Simulation summary

crystal  space group  case  method  remark  result  observed
ZnPdLaCa  Amm2  -  HSEsol  -  D(E) averaged from about 0.2 eV below to about 0.2 eV above E_F 0.623 states/eV per atom; Fermi velocity averaged over the Fermi surface 3.814 10⁵ m/s  -
InAl2PAs2  Immm  on the lattice of GaAl2PAs2  HSE06  without LO-TO splitting  highest-frequency Γ mode without LO–TO splitting 318 cm^-1  -
PtLaSbO₆  P312  -  vdW-DF-cx  -  formation energy -1.84 eV/atom  -
CsAlSeS  Ama2  -  r2SCAN  -  mean Se–neighbor distance (2 nearest neighbors) 2.393 Å  -
Al₂GaIn₂P₅  I4̄m2  -  r²SCAN+D3(BJ)  -  calculated VBM–CBM gap 1.84 eV  -
lead(II,IV) oxide (Pb₃O₄)  P2₁/c  -  rVV10  -  formation energy -1.11 eV/atom  Pb3O4 (P42/mbc): formation enthalpy -718.4 kJ/mol (298.15 K)
AgGdO₂  R3̄m  -  SOGGA  -  maximum local spin moment 6.765 μB  -
SrPdAuSi2  I-4m2  +1.2% uniaxial strain along [110]  MACE-MPA-0 (machine-learned potential)  -  lowest q = 0 optical phonon frequency ν_opt (minus sign if imaginary) 54.84 cm^-1  -